DFT results

According to GGA-PBEsol, the (001) face of LiScTe4 (space group P2_1/c, no. 14) (10.4 Å thin film) has a calculated minimum direct band gap of 0.562 eV.
According to GGA-PBEsol, Ag substituting for Be in BeLa3PS4 (space group P-43m) (1 in 4) has a lattice parameter along the a axis of 6.115 Å, an average distance from the impurity site to the 4 nearest atoms of 2.393 Å and a per-atom volume change ΔV/V0 of 2.071 %.
At the GGA-PBEsol level, the S_C defect in niobium carbide (space group I4/mmm, no. 139) (25% S-doped, under +1.6% (001) epitaxial strain) shows a lattice parameter along the a axis of 3.196 Å, a c-axis length of 4.884 Å, an average distance from the impurity site to the 6 nearest atoms of 2.460 Å and a per-atom volume change ΔV/V0 of 10.49 %.
At the PET-OMat-S (machine-learned potential) level, the Va_Sc[0] defect in Y3Sc2InN6 (space group P2/m, no. 10) (24-atom supercell, referenced to the pure elements) shows a ΔEf of 8.55 eV.
At the LDA level, a neutral Zn-on-Mg antisite (site 1 of 2) in Mg2Cd4ZnHgTe8 (space group Imm2) (32-atom cell, from the pure elements) (remark: doubtful: it includes the strain energy of another functional's geometry) shows a ΔEf of 1.09 eV.
At the PET-OMat-S (machine-learned potential) level, the (110) face of MgHg2 (space group I4/mmm, no. 139) (8.3 Å thin film) shows a γ_surf of 0.26 J/m².
At the PET-MAD-S 1.6 (machine-learned potential) level, the Si_Sb defect in AgCdSb (space group F-43m, no. 216) (sublattice concentration 1/8) shows a substitution energy of 1.01 eV.
At the PBE+D3 level, the (100) face of α-PbO2-type germanium dioxide (6.6 Å thin film) (remark: doubtful: it includes the strain energy of another functional's geometry) shows a γ_surf of 1.63 J/m².
At the r2SCAN+D3(BJ)-ATM level, the (010) face of W2MoN3 (space group Cm, no. 8) (7.2 Å thin film) shows a calculated Eg of 0.00 eV.
According to GGA-PBEsol, the (11-20) face of ordered In0.25Al0.75N (space group P3m1, no. 156) (4.8 Å thin film) has an ionization potential (IP) of 5.28 eV.
According to r²SCAN, Hf2ZrTa3N6 (space group P3m1) has a DOS within ~0.4 eV of EF of 0.286 states/eV per atom.
At the GGA-PBE level, the (11-20) face of GaAl2PAs2 (space group P3m1, no. 156) (5.9 Å thin film) shows an ionization potential (IP) of 5.35 eV.
According to LDA, the (11-20) face of LuAuGe (space group P6_3mc, no. 186) (8.7 Å thin film) (remark: doubtful) has a DOS within ~0.2 eV of EF of 0.312 states/eV per atom.
According to PET-MAD-S 1.6 (machine-learned potential), PbGe2Si9C12 (space group P3m1, no. 156) has a V/N of 11.2 Å3/atom.
In the lab, InP (F-43m) shows a hole mass of 0.56 m_e (300 K). At the GGA-PBE level, zinc-blende InP (space group F-43m) shows a hole effective mass mh* harmonically averaged over directions of 0.094 mₑ and a maximum zone-centre vibrational frequency of the computational cell of 305.7 1/cm.
At the PBE+rVV10L level, the Va_Si[0] defect (site 2 of 2) in VWSi2C4 (space group P3m1, no. 156) (32-atom supercell, referenced to the pure elements) (remark: doubtful: it includes the strain energy of another functional's geometry) shows a ΔEf of 4.13 eV.